DFT results

According to r2SCAN, BeMgSi$_{2}$As$_{4}$ in No. 82 has a theoretical largest E$_{g}$ near the Fermi energy of 1.476 eV and a theoretical highest occupied to lowest unoccupied eigenvalue gap of 1.476 eV.
At the HSE06 level, Ti substituting for Al (site 2 of 2) in GaAl6P7 in R3 (1 in 12) (remark: doubtful) shows a theoretical largest E$_{g}$ near the Fermi energy of 1.693 eV.
At the r2SCAN level, Ba$_{2}$LiNaH$_{6}$ in No. 123 shows a theoretical largest E$_{g}$ near the Fermi energy of 2.730 eV and a theoretical highest occupied to lowest unoccupied eigenvalue gap of 2.730 eV.
According to HSE06, a neutral interstitial lithium atom in Al$_{5}$InN$_{5}$P in No. 8 (periodic cell with 36 atoms) has a theoretical largest E$_{g}$ near the Fermi energy of 0.779 eV and a theoretical highest occupied to lowest unoccupied eigenvalue gap of 0.000 eV.